amorphous ternary oxide containing indium and gallium in a mole ratio of 1 to 1, O atom (bonded to 3 In; 2.61 Å from the defect) at an O vacancy (charge +2; the missing O was bonded to 2 In and 1 Ga; nearest metals In at 2.3 Å, In at 2.4 Å, Ga at 3.3 Å, In at 3.4 Å and In at 3.6 Å)
functional: LAK on r2SCAN geometries
remark: such values missed their lab check; a learned potential made the glass
C_Q(¹⁷O): 4.50 MHz

amorphous ternary oxide containing gallium and zinc in a mole ratio of 1 to 1, O atom (bonded to 1 Ga and 3 Zn at 1.94 to 2.05 Å), defect-free quenched configuration #6
functional: HSE06 on r2SCAN geometries
remark: such values missed their lab check; a learned potential made the glass
C_Q(¹⁷O): 1.63 MHz